cesium manganese bromide Cs2MnBr6, slab cut parallel to the (111) plane, film thickness ~12 Å, plane indexed on the ordered lattice, K replacing the outermost Cs atoms; PBEsol; net magnetic moment μ: 0.33 μB per atom
WCo3 (space group I4/mmm), (100) surface, 8.9 Å film; r2SCAN (remark: doubtful); net magnetic moment μ: 0.68 μB per atom
monoclinic TiAgIn intermetallic (space group C2/m), (100) surface plane, 14.3-Å-thick slab; HSE12; net magnetic moment μ: 0.54 μB per atom
MnAu8Cu2 intermetallic, slab cut parallel to the (110) plane, film thickness ~8 Å, plane indexed on the ordered lattice; BEEF-vdW; net magnetic moment μ: 0.39 μB per atom